DFT results

Task: estimate the r²SCAN+rVV10 result for Cu₂NiMo (P4mm).
Answer: cell volume per atom 12.1 Å^3/atom